Calculations on Hf3TaRu4 (space group P4/mmm) with SCAN+rVV10 yield a density of states N(E) averaged over approximately EF ± 0.4 eV of 0.606 states/eV per atom.
With HSE06 hybrid DFT, we obtain for a neutral N interstitial in PtAg7 (space group Fm-3m) (32-atom cell) a density of states N(E) averaged over approximately EF ± 0.4 eV of 0.226 states/eV per atom.
Calculations on Au substituting for Rh in RhPt5In2 (space group Pbam) (1 in 4) with r²SCAN+rVV10 yield a density of states N(E) averaged over approximately EF ± 0.4 eV of 0.700 states/eV per atom.
With DFT (PBEsol), we obtain for substitutional Ba on the Y site (BaY) in tetragonal YC2 (space group I4/mmm, tetragonal) (1-in-8 replacement) a density of states N(E) averaged over approximately EF ± 0.4 eV of 0.254 states/eV per atom.
With rVV10, we obtain for TaMoS4 (space group Pmma, orthorhombic) a density of states N(E) averaged over approximately EF ± 0.4 eV of 0.506 states/eV per atom, a Hill shear modulus of 29.94 GPa, an E_Hill of 76.06 GPa and a νH of 0.270.
With HSE06 hybrid DFT, we obtain for substitutional Cd on the Al site (CdAl) (3-fold site) in π-Mg3FeAl9Si5 (1-in-18 replacement) a density of states N(E) averaged over approximately EF ± 0.4 eV of 0.162 states/eV per atom.
Calculations on substitutional In on the Sb site (InSb) in La5Ir2Sb (space group Fmmm, orthorhombic) (1-in-4 replacement) with rev-vdW-DF2 yield a density of states N(E) averaged over approximately EF ± 0.4 eV of 0.897 states/eV per atom.
With BEEF-vdW, we obtain for substitutional vanadium on the Ti site (site 3 of 3) in TiWCN (space group P3, trigonal) (1-in-9 replacement) a density of states N(E) averaged over approximately EF ± 0.4 eV of 0.343 states/eV per atom.
With r2SCAN meta-GGA, we obtain for Ti4CoSn (space group P4/mcc) a density of states N(E) averaged over approximately EF ± 0.4 eV of 1.195 states/eV per atom.
Calculations on a neutral vacancy on the Cu sublattice (VCu) in Cu3In7 (space group Im-3m, cubic) (40-atom supercell) with r2SCAN meta-GGA yield a density of states N(E) averaged over approximately EF ± 0.4 eV of 0.370 states/eV per atom.
Calculations on neutral H in an interstitial position (H_i) in Mg10LaPd2 (space group P-1, triclinic) (26-atom supercell) with AM05 yield a density of states N(E) averaged over approximately EF ± 0.4 eV of 0.481 states/eV per atom.
Calculations on VTa2NbC4 (space group R3m) with r2SCAN meta-GGA yield a density of states N(E) averaged over approximately EF ± 0.4 eV of 0.388 states/eV per atom.
Calculations on neutral antisite Ag on the Rh sublattice (AgRh) in Rh2AgSe4 (space group I4_1/amd, tetragonal) (28-atom supercell) with HSE12 yield a density of states N(E) averaged over approximately EF ± 0.4 eV of 0.354 states/eV per atom.
With r2SCAN meta-GGA, we obtain for substitutional N on the O site (NO) (6-fold site) in Na2MgIrO4 (space group P2/m, monoclinic) (1-in-16 replacement) a density of states N(E) averaged over approximately EF ± 0.4 eV of 0.280 states/eV per atom, a spin polarization around the Fermi energy of -49.14 %, a net spin magnetic moment per cell of 4.934 Bohr magnetons and a max. atomic spin moment ms of 0.717 Bohr magnetons.
With HSE06 hybrid DFT, we obtain for a neutral vacancy on the S sublattice (VS) in Y8PSe4S3 (space group R-3m, rhombohedral) (32-atom supercell) a density of states N(E) averaged over approximately EF ± 0.4 eV of 0.350 states/eV per atom.
With DFT (PBEsol), we obtain for a neutral N vacancy (next to 2 Mo, 1 Ti and 3 Zr) in Zr3TiMo2N6 (space group P-1) (36-atom cell) a density of states N(E) averaged over approximately EF ± 0.4 eV of 0.451 states/eV per atom.
With DFT (PBEsol), we obtain for a neutral vacancy on the Ba sublattice (VBa) in BaZnIn6 (space group P4/mmm, tetragonal) (32-atom supercell) a density of states N(E) averaged over approximately EF ± 0.4 eV of 0.316 states/eV per atom.
Calculations on Pd substituting for Al in AlB2 (space group P6/mmm) (1 in 24) with DFT-LDA yield a density of states N(E) averaged over approximately EF ± 0.4 eV of 0.132 states/eV per atom.
Calculations on neutral antisite Ga on the Y sublattice (GaY) in Y2Ir4GaGe3 (space group P-4m2, tetragonal) (30-atom supercell) with DFT (PBEsol) yield a density of states N(E) averaged over approximately EF ± 0.4 eV of 0.436 states/eV per atom.
Calculations on GeSiC (space group I-4m2, tetragonal) with SCAN+rVV10 yield a density of states N(E) averaged over approximately EF ± 0.4 eV of 0.113 states/eV per atom.
Calculations on neutral H in an interstitial position (H_i) in Pt4Pd4Bi (space group I4/mmm, tetragonal) (27-atom supercell) with DFT (PBEsol) yield a density of states N(E) averaged over approximately EF ± 0.4 eV of 0.936 states/eV per atom.
With r2SCAN meta-GGA, we obtain for Ti3TaMo8 (space group Immm, orthorhombic) a density of states N(E) averaged over approximately EF ± 0.4 eV of 0.736 states/eV per atom.
With TM, we obtain for a neutral Sb interstitial (Sb_i) in In4PSb3 (space group R3m, rhombohedral) (32-atom supercell) (remark: doubtful: a label or description may not fit the structure that was computed) a density of states N(E) averaged over approximately EF ± 0.4 eV of 0.126 states/eV per atom.
Calculations on Cu3AsSe4 (space group Pmn2_1, orthorhombic) with GAM yield a density of states N(E) averaged over approximately EF ± 0.4 eV of 0.313 states/eV per atom.
Calculations on a neutral vacancy on the Ga sublattice (VGa) (next to 2 As and 2 Sb) in In3Ga3AsSb5 (space group Cm, monoclinic) (36-atom supercell) with r2SCAN meta-GGA yield a density of states N(E) averaged over approximately EF ± 0.4 eV of 0.284 states/eV per atom.
With r2SCAN meta-GGA, we obtain for Y2ScGa9 (space group P4/mmm) a density of states N(E) averaged over approximately EF ± 0.4 eV of 0.360 states/eV per atom.
Calculations on substitutional P on the Se site (PSe) (site 4 of 4) in TiMoSe2Te2 (space group P3m1, trigonal) (1-in-12 replacement) with AM05 yield a density of states N(E) averaged over approximately EF ± 0.4 eV of 0.560 states/eV per atom.
Calculations on TiRhPtZn (space group I-4m2, tetragonal) with HISS yield a density of states N(E) averaged over approximately EF ± 0.4 eV of 0.268 states/eV per atom.
Calculations on CaNi4Sb2 (space group I4/mcm, tetragonal) with r2SCAN meta-GGA yield a density of states N(E) averaged over approximately EF ± 0.4 eV of 0.594 states/eV per atom.
With DFT (PBEsol), we obtain for FePd4Ni7 (space group P2/m) a density of states N(E) averaged over approximately EF ± 0.4 eV of 1.271 states/eV per atom, a spin polarization around the Fermi energy of -61.37 %, a frequency of the highest optical mode at Γ in the computed cell of 276.4 cm^-1, a max. atomic spin moment ms of 3.056 Bohr magnetons and an energy of mixing ΔE_mix (reference states: Fe5Ni7 and Pd5Ni7, both in space group Cmmm) of -25.37 meV/atom.
With DFT (PBEsol), we obtain for Mn2Sb2O7 (space group Fd-3m) (remark: not the ground state) a density of states N(E) averaged over approximately EF ± 0.4 eV of 0.161 states/eV per atom, a spin polarization around the Fermi energy of 90.10 % and a max. atomic spin moment ms of 4.365 Bohr magnetons.
Calculations on MoIr4Cu3Al4 (space group C2, monoclinic) with HSE06 hybrid DFT yield a density of states N(E) averaged over approximately EF ± 0.4 eV of 0.348 states/eV per atom.